| Crystal | Space group | System | Theory | Remark | Result |
|---|---|---|---|---|---|
| amorphous In-Zn oxide (In:Zn = 1:1) | - | Zn atom (bonded to 4 O; 3.79 Å from the defect) at interstitial H (charge +1; as a hydroxyl; nearest metals In at 2.4 Å, Zn at 2.4 Å, In at 2.7 Å, Zn at 2.7 Å and In at 2.7 Å) | r2SCAN meta-GGA | not checked against measurements; a learned potential made the glass; without the cell's charged background, about 0.2 eV higher per unit of positive charge; with the core hole its sign may differ | Zn 1s XPS binding energy shift (initial-state approximation) referenced to the mean of all Zn sites in the defect-free film -0.27 eV; initial-state Zn 1s core-level shift (CLS) from the same atom's binding energy in the pristine structure -0.02 eV |
| CO2 on the CO-modified Mo3Si(110) slab (silicon termination, initial CO surface density 3.0 per nm²) | - | 1.35 nm² surface supercell | rev-vdW-DF2 | this method missed its lab check on clean surfaces | chemisorption or physisorption energy (negative if bound) -0.56 eV; shift in adsorption energy vs. the clean surface (positive if weaker) -0.12 eV |
| bare Ir(111) surface | - | band of the Hf-Cl stretch of Cl bonded to Hf (2 modes per cell) at the reacting site after the step HfCl4 → HfCl3* + Cl*, 1.0 nm² supercell | rev-vdW-DF2 | such values missed their lab check in r2SCAN+rVV10; the product may have lower forms | intensity-weighted band centre (harmonic) 353 1/cm |
| tetragonal P42/nmc Hf0.5Zr0.5O2 with Ca substituting 6.25% of the cation sites and charge-compensating vacancies on 3.12% of the O sites | - | film constrained in plane to the (111) net of the polar phase, biaxially strained by -2%, own lowest-energy orientation, alloy modeled by one Hf15Zr15Ca2O62 SQS | HSE06 on r²SCAN+rVV10 geometries | the same calculation in r2SCAN+rVV10 missed its lab check; the tetragonal cell is distorted, and is tetragonal only on average | energy referenced to the polar Pca21 film -44.1 meV per formula unit |
| pristine Cu(110) | - | ordered monolayer of the thiol C18H38S (R-SH → RS* + ½ H2, R = octadecyl), 5.58 molecules/nm², 1 per cell | rev-vdW-DF2 | this kind of calculation missed its lab check; without the metal adatoms that real thiolates bind; such changes were mostly too negative; a thicker slab binds a little more weakly | work function change upon coating -0.98 eV |
| hydroxylated monoclinic ZrO2(-111), with 2.3 terminal OH, 2.3 bridging OH and 2.3 H2O per nm² | - | reaction O-H* + Si2Cl6 → O-Si(SiCl3)Cl2* + HCl (first ligand exchange; SiCl3 = trichlorosilyl), 1.33 nm² surface cell | r²SCAN+rVV10 | this method missed its lab check on barriers; a higher saddle may lie on the way; other bonds change too; the saddle covers only a later part of the step; the saddle covers only part of the step | transition-state energy relative to the adsorbed products 0.04 eV |
| aqueous cleavage of the Ge-O bond of Ge(GeH3)3-OH (a cluster model of germanium) by F⁻ | - | 1 M etchant, 3 more waters treated explicitly, associative channel | PBE0-D3(BJ)/SMD//B3LYP-D4 | this method missed its lab check | ΔGPC relative to isolated reactants (T = 25 °C) 80.2 kJ mol⁻¹ |
| gallium zinc oxide (amorphous, 1 Ga per 1 Zn) | - | O atom (bonded to 2 Ga and 1 Zn; 3.18 Å from the defect) at an O vacancy holding one H (charge +1; as H on metal; the missing O was bonded to 1 Ga and 3 Zn; nearest metals Zn at 1.7 Å, Zn at 2.0 Å, Ga at 2.1 Å, Zn at 2.9 Å and Ga at 3.4 Å) | LAK on r²SCAN geometries | such values missed their lab check; a learned potential made the glass | ¹⁷O quadrupolar coupling constant C_Q 5.02 MHz |
| N2H4* → NH2NH* + H* on Ru(10-15) with 2.4 Me-amd per nm² | - | 1.69 nm² cell, Me-amd: N,N'-dimethylacetamidinate | optB88-vdW//rev-vdW-DF2 | the same calculation in rev-vdW-DF2 missed its lab check on clean surfaces' barriers; the barrier may be too high, as the path starts above the reactants' lowest state; the clean surface's cell may differ in width | ΔETS relative to the clean surface (gas-phase reference for both) 0.72 eV |
| interstitial O near the interface of SiO2 on the polar faces of 4H-SiC (model 3) | - | 5.6 Å into the 4H-SiC from interface 1, the Si face, (0001), of 4H-SiC against SiO2, bonded to 1 C + 2 Si at charge +2, bonded to 4 Si at charge -2, Fermi level at the VBM of 4H-SiC, against O2 molecules | r2SCAN meta-GGA | one site in one model; not checked against measurements | ΔHf (q = 0) 0.94 eV |
| clean W(110) dosed with 14.2 F atoms per nm² | - | one impact of a neutral 25 eV Ar atom, incident normal to the surface, aimed at a point 0.1 Å from the highest W atom, on a line 1.27 Å from F 1.6 Å above the top and 1.48 Å from F 1.6 Å above the top, slab at 0 K, depths below the host's highest atom, with negative values above it | r²SCAN molecular dynamics | one trajectory, not a mean | kinetic energy of the substrate at t = 55 fs 13.29 eV; kinetic energy of the substrate at t = 74 fs 8.93 eV; kinetic energy of the substrate at t = 92.6 fs 7.36 eV; kinetic energy of the substrate at t = 113.1 fs 5.47 eV; kinetic energy of the substrate at t = 154.3 fs 3.22 eV |
| cubic Sc2O3 | Ia-3 | interstitial Ar | r2SCAN meta-GGA | the guest may have taken a host atom's site | Bader charge on Ar for defect charge state q = +2 -0.04 e |
| amorphous HfO2 on amorphous InGa3Zn2O8 | - | Ga atom (bonded to 3 O at 1.81 to 1.91 Å and 1 Ga at 2.44 Å; 2.2 Å from the defect's centre; 6.6 Å into the amorphous InGa3Zn2O8 from the other interface) at an O vacancy with added 2 H (charge +2; 5.9 Å into the amorphous InGa3Zn2O8 from the interface) in a stack | HSE06 ΔSCF | atoms' shifts narrowly missed their lab check; one small model of the interface; includes a wider rearrangement of the stack; atoms move off their sites; the passivant doesn't stay bonded at the defect | ΔEB(Ga 2p) referenced to the average line position inside the a-InGa3Zn2O8 layer without the defect -0.27 eV |
| Ge(111), with one H on each top Ge atom | - | etch step (*Ge)SiF3 + H2O(g) → *GeH + SiF3(OH)(g) (H2O breaking the last Si-Ge back bond), 1.25 nm² cell | r²SCAN+rVV10 | - | Si-O distance at the transition state (a bond that the reaction forms) 1.74 Å; Ge-H distance at the transition state (a bond that the reaction forms) 1.97 Å; scissile O–H bond length in the transition structure 1.11 Å; scissile Si–Ge bond length in the transition structure 3.00 Å; lower bound on the imaginary frequency of the transition state 665 1/cm |
| Ge- and Ti-codoped o-ZrO2 (Pca2₁), Ge at 6.25% and Ti at 6.25% of the cation sublattice | - | no applied stress, random alloy modelled by one Zr28Ge2Ti2O64 SQS, single-domain, axis convention: 1 the longest axis, 3 parallel to P on the fluorite-referenced branch | DFT-LDA | not checked against measurements | d33,f with in-plane substrate clamping, along c -6.97 pm/V |
| InGaZnO4 | P2/m, monoclinic | vacancy–W complex (V_{Ga}–W_{In}), Ga and Zn ordered in rows, charge -1, spin 1/2, on the In site with 6 O at a mean 2.19 Å, about C1 symmetry, nucleus: Zn with 4 O at 1.96 to 2.01 Å, 3.62 Å from the atom with the most spin | HSE06 hybrid DFT | sensitive to the k-mesh; the isotropic part lacks core polarization | ⁶⁷Zn principal hyperfine coupling constant (smallest in magnitude) 4.82 MHz; intermediate-magnitude principal value of the ⁶⁷Zn hyperfine tensor 4.87 MHz; zinc-67 hyperfine interaction along the principal axis of strongest coupling 5.69 MHz |
| amorphous HfO2 with 6.7 F per nm² | - | C atom (bonded to 3 H and C; one of 2 alike) of intact adsorbed iPrOH, coverage 0.84 per nm² | r²SCAN on r²SCAN+rVV10 geometries | one small patch, and a learned potential made the glass; the surface is metastable, as it has a lower form; a bond of the surface opens | Bader effective charge of carbon in the ground state 0.00 e; Bader charge of C with the core hole (hole charge included) -1.11 e; extra electrons in the adsorbate's Bader volumes with the core hole relative to the ground state (overestimate of charge transfer) 0.07 |
| α-cristobalite SiO2(101) with 4.9 single silanols per nm² | - | Cl atom (in C6H18BiClSbSi2; bonded to Bi; accepting an H bond from O) of the adsorbed product of the step O-BiCl2* + Sb(SiMe3)3 → O-BiCl(Sb(SiMe3)2)* + SiMe3Cl (earlier: BiCl3 binds at O-H and loses Cl as HCl), coverage 0.61 per nm² | r²SCAN+rVV10 | the product may have lower forms | chlorine–bismuth bond length 2.56 Å; hydrogen-bond distance to the H of the donor O–H group 2.59 Å; height above the topmost non-hydrogen atom of the adsorbate-free surface 2.3 Å |
| α-GeSe | - | substitutional Ag impurity at the Ge site (Ag_{Ge}) | DD-RSH-CAM | - | Ag–Se nearest-neighbour bond length for charge 0 2.75 Å; Ag dopant offset from the lattice site at q = 0 0.67 Å; Ag–Se nearest-neighbour bond length for charge -1 2.76 Å; Ag dopant offset from the lattice site at q = -1 0.66 Å |
| fluorinated wurtzite ZnO(10-10), with 11.9 F per nm² | - | Cl atom (bonded to 2 Zn of the surface) of reacted SiHCl3 (split into Cl2HSi (on O) and Cl (on Zn)), coverage 0.75 per nm² | r²SCAN+rVV10 | the surface is metastable, as it has a lower form; other products may be lower | Cl(adsorbate)-Zn(surface) bond distance 2.28 Å; height above the topmost non-hydrogen atom of the adsorbate-free surface 1.7 Å |
| hydroxylated α-Al2O3(0001) (15.3 bridging OH/nm²) | - | adsorbed product of the step O-H* + O-SiCl3* → (O)2SiCl2* + HCl (earlier: SiCl4 binds at O-H and loses Cl as HCl), at a coverage of 0.73/nm² | r²SCAN on r²SCAN+rVV10 geometries | the product may have lower forms | vacuum-level shift upon adsorption (vs. the adsorbate-free surface) 1.09 eV |
| Bi-doped ZnO (P63mc, 2.78% of Zn sites substituted, 1.2×10²¹ cm⁻³) | - | periodic charge-neutral doping, pristine r2SCAN lattice constants, SOC not included | LAK on r²SCAN geometries | not checked against measurements | εF − εc 0.894 eV |
| hydrogen interstitial (H_i) in amorphous Sn-Zn oxide with Sn:Zn = 2:1 | - | - | HSE06 hybrid DFT | a learned potential made the glass; not checked against measurements | inter-site standard deviation of the lowest single-step proton migration barrier between O atoms, charge +1 0.16 eV |
| amorphous In-Ga-Zn oxide (In:Ga:Zn = 5:1:3) | - | O atom (bonded to 1 In and 3 Zn at 1.92 to 2.32 Å), defect-free, quenched sample 5 | LAK on r²SCAN geometries | such values missed their lab check; a learned potential made the glass | ¹⁷O quadrupolar coupling constant C_Q -0.61 MHz |
| tetragonal SrTiO3 | I4/mcm | Ir on Ti's site, net spin 2 μB at charge +1 and 1 μB at charge 0 | DD-r²SCAN + one-dimensional multiphonon theory with HSE06 coupling | the carrier changes its orbital on the way; depends on the cell's size; may include a distortion of the host itself; from an extrapolated curve; other routes probably dominate; such values missed their lab check badly, and real capture can be far faster | electron trapping cross-section at room temperature, direct multiphonon mechanism, trap charge +1 before capture 8.4e-18 cm² |
| amorphous In-Ga-Zn-O (In:Ga:Zn = 2:3:1) | - | O atom (of a hydroxyl; neighbours Ga at 1.91 Å (which has 4 O), In at 2.29 Å (6 O), In at 2.52 Å (4 O); H at 0.997 Å; 1.0 Å from the defect) at interstitial H (charge -1; as a hydroxyl; nearest metals Ga at 2.3 Å, Ga at 2.3 Å, Ga at 2.7 Å, In at 2.8 Å and In at 2.9 Å) | r2SCAN meta-GGA | not checked against measurements; a learned potential made the glass; metals trap two of the electrons, and in HSE06 such forms are almost never as stable as charge +1; without the cell's charged background, about 0.2 eV higher per unit of positive charge; with the core hole its sign may differ | O 1s XPS binding energy shift (initial-state approximation) referenced to the mean of all O sites in the defect-free film 1.48 eV; initial-state O 1s core-level shift (CLS) from the same atom's binding energy in the pristine structure 1.17 eV |
| zircon-type HfSiO4 | - | F–B complex (F_{O}–B_{Si}), charge -1, spin 1/2, about Cs symmetry, nucleus: O with 1 B at 1.44 Å and 2 Hf at 2.13 to 2.24 Å, 1.44 Å from the atom with the most spin | PBEsol on HSE06 geometries | this charge is never the stable one | ¹⁷O isotropic hyperfine coupling constant -40.2 MHz; electron–nuclear dipolar coupling constant T for ¹⁷O (A∥ = A_iso + 2T) -5.30 MHz; oxygen-17 quadrupole coupling constant (QCC) -4.02 MHz; N↑ − N↓ in the atom's Voronoi cell 0.042 electrons |
| gaseous La(thd)3(bipy) | - | derived from a hypothetical crystal (space group P-1, 2 formula units per primitive cell) with the packing of the Dy analogue | rev-vdW-DF2 | - | magnitude of the molecular dipole 6.49 D; harmonic frequency of the softest vibrational mode 8 1/cm; average length of the La–O bonds 2.446 Å; average length of the La–N bonds 2.745 Å |
| indium zinc oxide (amorphous, 1 In per 2 Zn) | - | Zn atom (bonded to 4 O at 1.95 to 2.07 Å) (the higher in coupling of 2 such), defect-free, melt-quenched sample 6 | r²SCAN with semicore states | such values missed their lab check; a learned potential made the glass | QCC C_Q for Zn-67 15.6 MHz |
| pristine Co(0001) | - | C atom (bonded to 3 H and C) of intact adsorbed BuNH2, at a coverage of 1.19/nm² | r²SCAN ΔSCF on r²SCAN+rVV10 geometries | not checked against measurements; the hole is probably overscreened in this small cell | core-level C 1s binding-energy shift (relative to C bonded to 3 H and C in gaseous BuNH2, after adding the adsorbate-free surface's work function) -0.77 eV; final-state (screening) part of the C 1s shift (relative to C bonded to 3 H and C in gaseous BuNH2, after adding the adsorbate-free surface's work function) -1.85 eV |
| AgCl(100) facet | - | reaction Ag(CO)* + Cl* → Ag vacancy + AgCl(CO)(g) at a top Ag atom (originally bonded to 4 Cl), surface unit cell of 1.81 nm² | RPBE//r²SCAN+rVV10 | not checked against measurements; the whole slab distorted, so it may not be the real surface | desorption energy (E_des) of the etch product -0.10 eV |
| zinc-blende InP | F-43m | O on P's site next to Si on In's site, charge +2, Cs symmetry, atom: the defect's O, with 1 Si and 1 In as neighbours | r2SCAN meta-GGA | the defect has a further local mode, which wasn't calculated | largest principal self-force constant with all other atoms frozen 29.3 eV/Å²; intermediate principal value of the onsite force-constant tensor Φii (all other atoms clamped) 4.21 eV/Å²; on-site force constant along the softest direction (all other atoms fixed) 2.99 eV/Å² |